{"compound": "monoclinic Y8RuPd2", "space_group": "C2/m", "method": "DFT (r2SCAN)", "Vzz at the Ru nucleus [×10²¹ V/m²]": -4.78, "ruthenium electric field gradient (EFG) asymmetry parameter": 0.28, "abs(CQ) for Ru [MHz]": 53.1, "highest Ru NQR frequency [MHz]": 15.7, "Vzz at the Pd nucleus [×10²¹ V/m²]": -8.40, "palladium electric field gradient (EFG) asymmetry parameter": 0.32}
{"compound": "orthorhombic CoRh2Se2", "space_group": "Ibam", "method": "DFT (r2SCAN)", "3d orbital population per Co atom (occupied states)": 7.9, "mean energy of the filled cobalt 3d states measured from the Fermi level [eV]": -2.13, "4d orbital population per Rh atom (occupied states)": 8.3, "mean energy of the filled rhodium 4d states measured from the Fermi level [eV]": -2.52, "4p orbital population per Se atom (occupied states)": 4.2, "mean energy of the filled selenium 4p states measured from the Fermi level [eV]": -5.41}
{"compound": "monoclinic NaCr(SO4)2", "space_group": "C2/m", "method": "r2SCAN+U shifted to the HSE06 gap", "589 nm refractive index along an indicatrix axis inclined at 26° to a": 1.68, "n (λ = 589 nm, E at 9° to b)": 1.70, "principal refractive index at 589 nm (axis inclined 25° to c)": 1.70}
{"compound": "orthorhombic Cs2NaLiTe2", "space_group": "Ibam", "method": "r2SCAN+rVV10", "formation enthalpy [eV atom⁻¹]": -1.25}
{"compound": "BaCdS2", "space_group": "Pnma", "method": "r2SCAN+rVV10", "conduction-band density-of-states effective mass [m0]": 0.34, "effective conduction band density of states (300 K) [per cm³]": 4.9e+18, "energy offset of the second conduction band from the first [eV]": 0.24, "valence-band hole effective mass [m0]": 0.98, "valence band DOS mass [m0]": 1.9, "NV (300 K) [per cm³]": 6.7e+19}
{"compound": "SrTaO3", "space_group": "Pnma", "method": "DFT (r2SCAN)", "g(EF) [per eV per atom]": 0.24}
{"compound": "orthorhombic CaPd6Pt6", "space_group": "Immm", "method": "DFT (r2SCAN)", "bulk resistivity times mean free path along the axis where the product is largest [×10⁻¹⁶ Ω m²]": 12.7}
{"compound": "Nb2VCo9", "space_group": "P4/mmm", "method": "DFT (r2SCAN)", "B0 [GPa]": 229}